compound, space group, system, theory, remark, result
NbSi, Cmcm, -, r2SCAN meta-GGA, -, volume 15.3 Å³/atom
Sr4SeTe3, Cmmm, -, r2SCAN meta-GGA, -, formation energy -2.11 eV/atom
MnNi5, Cmmm, "[100], [010] shear strain component = +1.12%", r2SCAN+rVV10, -, density of states within about 0.2 eV of the Fermi level 0.656 states/eV per atom; spin polarisation near the Fermi level -54.98 %; largest spin moment on one atom 3.589 μB; energy relative to the unstrained cell 0.648 meV/atom; shear stress 1.688 GPa
AuKP2, Cm, -, DFT (PBEsol), -, density 4.820 g/cm³; mean distance to the nearest neighbour 2.515 Å; lattice constant a 10.77 Å; lattice constant b 3.349 Å; lattice constant c 6.451 Å; β of the conventional cell 118.0 °
LaPtPb3, I4mm, -, AM05, -, calculated band gap 0.00 eV
AgLiPdY3, I4/mmm, -, r2SCAN meta-GGA, -, formation energy -0.40 eV/atom
AgBTi, Cmcm, -, r2SCAN meta-GGA, -, longest distance from B to its first shell of neighbours 1.758 Å
InO4V, I4_1/amd, -, r2SCAN+rVV10, -, formation energy -2.27 eV/atom
CaCs2S2, Ibam, -, PET-OMAD-S (machine-learned potential), -, bulk modulus 20 GPa
Co2Ge2Sn, P-3m1, -, SevenNet-l3i5 (machine-learned potential), -, elastic constant C44 18.57 GPa; Poisson's ratio (Hill average) 0.398; longitudinal speed of sound in a polycrystal 4.111 km/s; transverse speed of sound in a polycrystal 1.693 km/s; elastic Debye temperature 227.5 K
CdSe3TeZn3, R3m, -, r2SCAN meta-GGA, -, lowest optical phonon at the zone centre (negative if imaginary) 31.23 cm⁻¹
BaAu3Ag2, P6/mmm, -, r2SCAN meta-GGA, doubtful; without LO-TO splitting, highest zone-center phonon 171 cm-1
CoNiRu4, P4/mmm, -, HSE06 hybrid DFT, -, lowest optical phonon at the zone centre (negative if imaginary) 98.41 cm⁻¹
Cu3Au-type MgPt3, -, -, PET-OMat-S (machine-learned potential), -, highest zone-centre vibration of the computed cell 274.8 cm⁻¹
NbSi2Ta3, Fmm2, keeping the HfTa3Si2 lattice, HSE06 hybrid DFT, -, calculated band gap 0.00 eV
AlBN2, Pm, -, r2SCAN+rVV10, -, lattice constant a 3.127 Å; lattice constant b 2.780 Å; lattice constant c 4.435 Å; density 2.898 g/cm³; mean distance to the nearest neighbour 1.528 Å; β of the conventional cell 102.0 °